DFT results

## clean Cu(111), reaction Ru(EtCp)(dmpd) → C14H19Ru* + H* (by C-H scission; Ru(EtCp)(dmpd) = (2,4-dimethylpentadienyl)(ethylcyclopentadienyl)ruthenium), at a gas pressure of 10 Pa, in a 0.88 nm² simulation cell
transition-state theory on optB88-vdW//r2SCAN+rVV10 results
remark: r2SCAN+rVV10 missed its lab check on sticking probabilities; assumes that the H is carried off; crowded by its periodic images
log10 of the net turnover frequency in s⁻¹ at 150 °C, neglecting competing reactions: -1.9
log10 of the net turnover frequency in s⁻¹ at 250 °C, neglecting competing reactions: -1.5
log10 of the net turnover frequency in s⁻¹ at 350 °C, neglecting competing reactions: -1.4
log10 of the net turnover frequency in s⁻¹ at 450 °C, neglecting competing reactions: -1.2

## a-SiO2 (4.1 OH nm⁻²) with adsorbed Mo(CO)5 formed from Mo(CO)6 by release of CO, reaction Mo(CO)5* + H2 → Mo(CO)5(H2) (which leaves the surface), at a gas pressure of 10 Pa, in a 1.45 nm² simulation cell
transition-state theory on r2SCAN+rVV10 results
remark: not checked against measurements; one patch of a glass that a learned potential made; the slab has a lower form
log10 of the net turnover frequency in s⁻¹ at 150 °C, neglecting competing reactions: -1.0
log10 of the net turnover frequency in s⁻¹ at 250 °C, neglecting competing reactions: 0.2
log10 of the net turnover frequency in s⁻¹ at 350 °C, neglecting competing reactions: 0.9
log10 of the net turnover frequency in s⁻¹ at 450 °C, neglecting competing reactions: 1.4

## a-Si3N4 with 4.3 NH2/nm² and 4.3 NH/nm², reaction N-H* + Hf(NEtMe)4 → N-Hf(NEtMe)3* + HNEtMe (Hf(NEtMe)4 = tetrakis(ethylmethylamido)hafnium) at a full inhibitor layer of acetylacetone (enol) (bound by Hacac + NH2* → C5H7O2* + NH3; 3.4 per nm²), at a gas pressure of 10 Pa, in a 1.16 nm² simulation cell
transition-state theory on ωB97M-V//r2SCAN+rVV10 results
remark: not checked against measurements; from a constrained structure, not a true saddle; its edge-sharing tetrahedra may be unusually reactive; one patch of a glass that a learned potential made; the final products' energy is unknown; the slab has a lower form; with estimated vibrations
log10 of the net turnover frequency in s⁻¹ at 150 °C, neglecting competing reactions: -83.8
log10 of the net turnover frequency in s⁻¹ at 250 °C, neglecting competing reactions: -68.7
log10 of the net turnover frequency in s⁻¹ at 350 °C, neglecting competing reactions: -58.5

## clean Mo(110), reaction MoO2Cl2 → MoOCl2* + O* at a full inhibitor layer of trichloro(propyl)silane (bound by Si(nPr)Cl3 → SiC3H7* + 3 Cl*; 2.0 per nm²), at a gas pressure of 10 Pa, in a 1.54 nm² simulation cell
transition-state theory on rev-vdW-DF2//r2SCAN+rVV10 results
remark: not checked against measurements; its electronic state is in doubt; the inhibitors move aside, over an unknown barrier; the product can fall back, so it assumes a further step that takes 1 s; with estimated vibrations
log10 of the net turnover frequency in s⁻¹ at 250 °C, neglecting competing reactions: -2.2
log10 of the net turnover frequency in s⁻¹ at 400 °C, neglecting competing reactions: -4.9
log10 of the net turnover frequency in s⁻¹ at 550 °C, neglecting competing reactions: -6.6

## hydroxylated m-ZrO2(-111) with 4.5 × 10¹⁴ bridging OH/cm², reaction [C4H11O3P]* + Ru(tmm)(CO)3 → [C4H11O3P]Ru(tmm)(CO)2* + CO (Ru(tmm)(CO)3 = tricarbonyl(trimethylenemethane)ruthenium) at a full inhibitor layer of butylphosphonic acid (bound by BuPO3H2 + OH* → PC4H10O3* + H2O; 4.5 per nm²), less one molecule per cell,, at a gas pressure of 10 Pa, in a 1.33 nm² simulation cell
transition-state theory on ωB97M-V//r2SCAN+rVV10 results
remark: not checked against measurements; from a constrained structure, not a true saddle; the reference layer relaxed to a lower form; with estimated vibrations
log10 of the net turnover frequency in s⁻¹ at 150 °C, neglecting competing reactions: -21.4
log10 of the net turnover frequency in s⁻¹ at 250 °C, neglecting competing reactions: -17.4
log10 of the net turnover frequency in s⁻¹ at 350 °C, neglecting competing reactions: -14.6

## bare TiN(100) surface, reaction [C2H6N]* + Ru(EtCp)(dmpd) → dmpd* + [C2H6N]Ru(EtCp)* (Ru(EtCp)(dmpd) = (2,4-dimethylpentadienyl)(ethylcyclopentadienyl)ruthenium) at a full inhibitor layer of bis(dimethylamino)dimethylsilane (bound by SiMe2(NMe2)2 → SiC4H12N* + C2H6N*; 1.1 per nm²), less one molecule per cell,, at a gas pressure of 10 Pa, in a 1.78 nm² simulation cell
transition-state theory on r2SCAN+rVV10 results
remark: not checked against measurements; a structure isn't fully relaxed; from a constrained structure, not a true saddle; its electronic state is in doubt; other bonds change too; with estimated vibrations
log10 of the net turnover frequency in s⁻¹ at 150 °C, neglecting competing reactions: -34.1
log10 of the net turnover frequency in s⁻¹ at 250 °C, neglecting competing reactions: -27.9
log10 of the net turnover frequency in s⁻¹ at 350 °C, neglecting competing reactions: -23.6

## 4H-SiC(0001), with one OH on each top Si atom, reaction O-H* + HfCl4 → O-HfCl3* + HCl, 0.98 nm² cell, gas at 10 Pa
transition-state theory on rev-vdW-DF2//r2SCAN+rVV10 results
remark: this method missed its lab check on sticking probabilities; an unconfirmed saddle; on the hexagonally stacked one of this polytype's two terraces; with estimated vibrations
log10 of the net turnover frequency in s⁻¹ at 150 °C, neglecting competing reactions: 4.1
log10 of the net turnover frequency in s⁻¹ at 250 °C, neglecting competing reactions: 4.0
log10 of the net turnover frequency in s⁻¹ at 350 °C, neglecting competing reactions: 3.6
log10 of the net turnover frequency in s⁻¹ at 450 °C, neglecting competing reactions: 3.2

## amorphous Al2O3 surface bearing 7.2 OH groups per nm², reaction O-H* + HfCl4 → O-HfCl3* + HCl at a full inhibitor layer of (dimethylamino)trimethylsilane (bound by SiMe3(NMe2) + H* → SiC3H9* + C2H7N; 2.7 per nm²), at a gas pressure of 10 Pa, in a 1.11 nm² simulation cell
transition-state theory on optB88-vdW//r2SCAN+rVV10 results
remark: not checked against measurements; one patch of a glass that a learned potential made; the slab has a lower form; with estimated vibrations
log10 of the net turnover frequency in s⁻¹ at 150 °C, neglecting competing reactions: 0.1
log10 of the net turnover frequency in s⁻¹ at 250 °C, neglecting competing reactions: -0.2
log10 of the net turnover frequency in s⁻¹ at 350 °C, neglecting competing reactions: -0.4